| formula | method | result |
|---|---|---|
| B_Si point defect in layer 1 of Si$_{0.5}$Ge$_{0.5}$/a-Ti$_{0.50}$(Si,Ge)0.50 interface sample 1 (site 1, coordination environment: 1 Ti, 1 Ge, 3 Si) | r2SCAN (VASP, relaxed, k points: 4) | ΔE$_{seg}$ (bulk reference) -0.384 eV; change in electron Schottky barrier height 0.232 eV; excess volume introduced by the dopant -11.6 Å³ |
| O adsorbed on monolayer Mo on Pd/Pt(111) | PET-MAD (a learned potential) | oxygen adsorption energy (θ = 1/4 ML) -5.39 eV; incremental adsorption energy of O from 1/4 to 1/2 ML coverage -5.33 eV; differential E$_{ad}$ of O (θ from 1/2 to 1 ML) -4.64 eV; ν$_{⊥}$(O) at 1/4 ML 476 cm⁻¹ |
| C-doped Ru (10$\bar{1}$3) grain boundary (dopant at interstitial position 1, large-volume Ru site vacant) | PET-MAD (a learned potential) | grain boundary segregation energy per defect -0.277 eV; GB excess volume 0.601 angstrom |
| chemisorbed oxygen on Ir/Re(0001) capped with one monolayer of Re (+6% strain) | the mean of r2SCAN and BEEF-vdW | oxygen adsorption energy (θ = 1/4 ML) -3.88 eV; incremental adsorption energy of O from 1/4 to 1/2 ML coverage -3.63 eV; differential E$_{ad}$ of O (θ from 1/2 to 1 ML) -3.31 eV; change in surface work function upon adsorption of 1/4 ML 0.02 eV; ν$_{⊥}$(O) at 1/4 ML 470 cm⁻¹; layer inversion energy for the two outermost layers under adsorbed oxygen 0.42 eV atom⁻¹ |